Computed values

HSE06 ΔSCF on r2SCAN+rVV10 geometries run on (101)-oriented α-cristobalite SiO2 with a single-silanol surface concentration of 4.9 × 10¹⁴ cm⁻², C atom (in C16H36MgN4; bonded to H, N and 2 C; one of 4 alike) of reacted bis(N,N'-diisopropylacetamidinato)magnesium (turned into C16H36MgN4 (with H2 from the slab, on O)), θ = 0.61 nm⁻² (remark: not checked against measurements; other products may be lower) finished: core-level C 1s binding-energy shift (relative to C bonded to H, N and 2 C in gaseous Mg(iPr-amd)2) = 1.05 eV
r²SCAN run on amorphous In-Ga-Zn oxide (In:Ga:Zn = 5:1:3), Ga atom (neighbours O at 1.79, 1.84 and 1.84 Å; nearest metal In at 3.01 Å; 2.13 Å from the defect) with the most spin in its sphere at an O vacancy (charge +1; the missing O was bonded to 2 In, 1 Ga and 1 Zn; nearest metals Ga at 2.1 Å, In at 2.2 Å, In at 2.5 Å, Zn at 2.5 Å and In at 3.5 Å) (remark: a learned potential made the glass; the structure isn't a minimum in HSE06; it may ionize in a larger cell; this form is never the stable one in HSE06) finished: net s spin on the atom (in its PAW sphere) = 0.030 electrons, net p spin on the atom (in its PAW sphere) = 0.041 electrons, net d spin on the atom (in its PAW sphere) = 0.012 electrons
ωB97M-V/SMD//B3LYP-D4 run on TS2 (Ge(OH)3-SnH3 + HF, Ge–Sn cleavage, GeSn cluster model, aq.), 3 further explicit waters, etchant at 1 mol/L, associative path; at this point: Ge-Sn breaks (remark: the vibrations don't confirm a saddle) finished: Ge-Sn Wiberg bond order (bond to the leaving group) = 0.08, intrinsic atomic orbital charge on the central Ge = 1.84 e, intrinsic atomic orbital charge on the leaving Sn = -0.17 e
HSE run on Al2O3/As-terminated In0.5Ga0.5As(001), O atom (bonded to 3 Al at 1.79 to 1.85 Å; 4.1 Å into the amorphous Al2O3 from the interface) in a stack (remark: one small model of the interface; the alloy is an ordered stand-in) finished: intrinsic-atomic-orbital (IAO) charge of O (ground state) = -0.91 e
r2SCAN+rVV10 run on hydroxylated bixbyite In2O3(111), with 3.4 bridging OH per nm², after replacing 1.1 OH per nm² by F, cell area 1.78 nm² finished: highest occupied level of the slab's upper half (relative to vacuum) = -6.27 eV, lowest unoccupied level of the slab's upper half (relative to vacuum) = -4.50 eV
PBE0-D3(BJ)//ωB97X-D3(BJ) run on gaseous PdO2⁺, doublet, cation of: palladium dioxide finished: electronic energy of the sextet relative to the doublet = 0.45 eV
a collision-limit estimate on CCSD(T)//PBE0-D3(BJ) run on gas-phase reaction Bi(CF3)3 → Bi(CF3)2 + CF3 (remark: not checked against measurements) finished: log10 of an upper bound on the high-pressure rate constant in s⁻¹ (200 °C) = -2.2, log10 of an upper bound on the high-pressure rate constant in s⁻¹ (300 °C) = 1.6, log10 of an upper bound on the high-pressure rate constant in s⁻¹ (400 °C) = 4.3
HSE06 (partly with r2SCAN force constants) + T-matrix and Boltzmann transport run on β-gallium oxide, Sc on the Ga site, oct. Ga site, uncharged, defect conc. 1E20/cm³ (remark: the same calculation in r2SCAN missed its lab check; the longest shear waves are probably too slow) finished: mean phonon-defect scattering rate from the force-constant change alone (1 THz) = 0.045 ns⁻¹
HISS run on Cu_In + H near the a-Al2O3/bixbyite-In2O3(001) interface, in bixbyite In2O3, 3.7 Å from interface 1 (remark: one site in one model; not checked against measurements) finished: passivation reaction energy (negative if exothermic) exchanging atoms with H2 molecules (Fermi level at mid-gap of bixbyite In2O3) = -2.63 eV
r2SCAN+rVV10//rev-vdW-DF2 run on H2 on Ru(10-15) with 11.8 preadsorbed O atoms per nm², A = 1.35 nm² (remark: the same calculation in rev-vdW-DF2 missed its lab check on clean surfaces; the search may have missed a lower arrangement of the layer) finished: adsorption energy (negative if bound) = -0.56 eV
r²SCAN run on Mg at the Σ17 (410)[001] symmetric tilt grain boundary in fcc Cu, one solute atom per 0.79 nm² (remark: not checked against measurements) finished: free-surface segregation energy from a substitutional site in bulk Cu (negative if bound) (solute left where the cleavage finds it) = -0.81 eV
r2SCAN+rVV10//rev-vdW-DF2 run on reaction Ni(CH2CHCH2)2(g) + 3 Al(CH3)3(g) → NiAl3(s) + 15/2 C2H2(g) + 11 H2(g) (remark: this method missed its lab check, putting depositions too far uphill) finished: electronic reaction energy = 20.59 eV, reaction free energy with each gas at 1 bar (200 °C) = 9.99 eV, reaction free energy with each gas at 1 bar (300 °C) = 8.25 eV, reaction free energy with each gas at 1 bar (400 °C) = 6.49 eV